DFT results

[HSE06] missing O atom with 2 H atoms added, near the boundary of amorphous HfO₂ on amorphous InGaZn₄O₇, depth in a-HfO₂ = 1.0 Å, relative to interface 1 (remark: one site in one model; one charge is only metastable; the passivant doesn't stay bonded at the defect; the defect moves or rebonds away from this site; its depth differs with its charge; this method missed its lab check): (+4/0) charge transition level above the VBM of amorphous InGaZn₄O₇ = 3.25 eV
[HISS] oxygen interstitial near the heterointerface of an amorphous Al₂O₃ film on amorphous InGaZn₄O₇, 7.0 Å into the amorphous InGaZn4O7 from interface 2, bonded to 1 In + 3 Zn at charge +2, bonded to 1 Ga + 2 In + 1 Zn at charge -2 (remark: one site in one model; a metastable level in HSE06; the defect moves or rebonds away from this site; not converged with the cell's size; the same calculation in HSE06 missed its lab check): (-1/-2) charge transition level above the VBM of amorphous InGaZn₄O₇ = 1.47 eV